Computed values

Compound, Symmetry, Case, Functional, Remark, Total magnetic moment per atom [μB/atom]
Sn2ZnNiU2, P-6m2, -, r2SCAN, -, 1.04
Ni4PtPd2Fe, Pmmm, -, HSE06, -, 1.02
Al5CoIr4, P4/mmm, "biaxial ε∥ = +2.4%, (001) plane", PBEsol, -, 0.04
ErSH, P-6m2, -, PBEsol+SOC, -, 0.92
TiCoRuNb, F-43m, -, HSE06, not the ground state, 0.47
NiCo3Ir, Imm2, "biaxial ε∥ = -1%, (010) plane", HSE06, -, 0.00
Fe2Ta2LaSr3O12, P1, ferromagnetically ordered, HSE06, -, 0.45
CuGdSTe, R-3m, -, PBEsol, -, 1.75